When MgCr3HfN5 [P21/m] is calculated with r2SCAN, the formation energy from the elements is -1.17 eV atom⁻¹.